Computed values

Q: What does r²SCAN+rVV10 shifted to the HSE06 gap give for RbReO2F4 (P-421m)?
A: The refractive index at 589 nm (across c) is 1.63 and the refractive index at 589 nm (along c) is 1.61.

Q: What does r²SCAN+U shifted to the HSE06 gap give for maricite-type AgMnVO4?
A: The refractive index at 589 nm (along a) is 2.31, the refractive index at 589 nm (along b) is 2.40 and the refractive index at 589 nm (along c) is 2.37.